Calculated properties

PBEsol predicts that ScCuS2 (space group P3m1) has a lowest q = 0 optical phonon frequency ν_opt (minus sign if imaginary) of 107.5 cm⁻¹, a relative permittivity ε_r (electronic contribution, averaged over directions) of 11.07 and a long-wavelength refractive index n_∞ averaged over polarisation directions of 3.327.